Simulation summary

| Compound | Symmetry | Method | Theoretical density [g/cm^3] | Formation energy with respect to competing phases [meV per atom] | Cohesive energy [eV/atom] | experiment |
|---|---|---|---|---|---|---|
| Hf7WO16 | P1 | r2SCAN | 10.59 | 70 | 7.60 | - |
| γ-Mg2GeO4 | - | r2SCAN+rVV10 | 4.42 | -20 | 5.34 | density = 4.38 g/cm³ (spinel) |